Q: What does r²SCAN on HSE06 geometries give for the complex formed by Hf-site In and a Cu interstitial in baddeleyite-type hafnium oxide (charge -1, spin 1/2, about C1 symmetry, nucleus: O with 1 Cu at 1.97 Å, 2 Hf at 2.07 to 2.12 Å and 1 In at 2.20 Å, 1.97 Å from the atom with the most spin) (remark: this charge is never the stable one)?
A: The electric quadrupole interaction constant eQV_zz/h of O-17 is -2.39 MHz and the spin density integrated over the atom's Voronoi cell is 0.080 electrons.

Task: estimate the r²SCAN on HSE06 geometries result for Hf-site Sc in HZO (HfZrO4) in Pc (polar orthorhombic phase, Hf and Zr in alternate (001) planes, charge 0, spin 1/2, about C1 symmetry, nucleus: O with 2 Zr at 2.04 to 2.14 Å and 1 Hf at 2.15 Å, 2.77 Å from the atom with the most spin) (remark: a lower, rearranged state exists).
Answer: electric quadrupole interaction constant eQV_zz/h of O-17 2.06 MHz and spin density integrated over the atom's Voronoi cell 0.026 electrons

Q: What does r²SCAN on HSE06 geometries give for a Rh interstitial in α-alumina in R-3c (charge 0, spin 1/2, about C1 symmetry, nucleus: O with 3 Al at 1.82 to 1.93 Å and 1 Rh at 2.03 Å, 2.03 Å from the atom with the most spin)?
A: The electric quadrupole interaction constant eQV_zz/h of O-17 is -2.72 MHz and the spin density integrated over the atom's Voronoi cell is 0.056 electrons.

Q: What does r²SCAN on HSE06 geometries give for Pt on Zr's site in monoclinic ZrO2 in P21/c (charge -3, spin 1/2, about C1 symmetry, nucleus: O with 2 Zr at 1.98 to 2.09 Å and 1 Pt at 2.02 Å, 2.02 Å from the atom with the most spin) (remark: this charge is never the stable one)?
A: The electric quadrupole interaction constant eQV_zz/h of O-17 is -3.66 MHz and the spin density integrated over the atom's Voronoi cell is 0.020 electrons.

Task: estimate the r²SCAN on HSE06 geometries result for Hf-site Co in hafnium silicate (HfSiO4) in I41/amd (charge 0, spin 5/2, about Cs symmetry, nucleus: O with 1 Si at 1.62 Å, 1 Co at 2.10 Å and 1 Hf at 2.10 Å, 2.1 Å from the atom with the most spin, mean of 2 alike).
Answer: electric quadrupole interaction constant eQV_zz/h of O-17 3.44 MHz and spin density integrated over the atom's Voronoi cell 0.156 electrons